Calculations on In_V in zircon lutetium orthovanadate (on 1 of 6 sublattice sites) with r²SCAN yield a ΔE_sub of 9.82 eV.

With SevenNet-l3i5 (machine-learned potential), we obtain for In₃AsSSe₂ (Pmn2₁) a bulk modulus of 25 GPa.

Calculations on TlHClBr (Cm) with PET-OMAD-S (machine-learned potential) yield an E_f of -0.70 eV/atom.

With GGA-PBEsol, we obtain for Pt₁₂CrTi₃ (P4/mmm) a density of states within about 0.4 eV of the Fermi energy of 0.628 states/eV per atom, a spin polarization near the Fermi level of 36.42 % and a largest single-site spin moment (m_max) of 3.120 Bohr magnetons.

With MACE-MPA-0+D3(BJ) (machine-learned potential), we obtain for Hg₂GeSiP₄ (I4̄) a bulk modulus of 86 GPa.

With HSE06, we obtain for Pt₂W₃Cr₃ (R32) a calculated bandgap energy of 0.00 eV.

Calculations on Cd_Ti in Ti₂CaO₄ (Cmcm) (on 1 of 12 sublattice sites) with r²SCAN yield a ΔE_sub of 4.04 eV.

With r²SCAN, we obtain for a (100) slab of NiNbAs (Pnma) (9.4 Å thick) a surface energy σ of 2.29 J/m^2.

With HSE06, we obtain for a (001) slab of SrBa₂S₃ (Immm) (13.2 Å thick) an ionization energy of 4.31 eV.

With PBEsol+DMFT, we obtain for Ag_Si in B20 cobalt monosilicide (Ag doping level: 12.5%) a largest paramagnetic-state d-shell local moment at long times of 0.170 Bohr magnetons and an instantaneous d-shell moment (maximum over sites) of 1.325 Bohr magnetons.

With GGA-PBEsol, we obtain for Pt substituting for Cr in MgCr2O4 (I41/amd) (1 in 8) (remark: doubtful: the moment doesn't fit the electron count, so bands are partly filled on this k-mesh) a total spin moment m_s of the cell of 2.158 Bohr magnetons and a largest single-site spin moment (m_max) of 2.709 Bohr magnetons.

With HISS+SOC, we obtain for a (112̄0) slab of La₂UO₆ (P3̄m1) (7.8 Å thick) an ionization energy of 5.89 eV.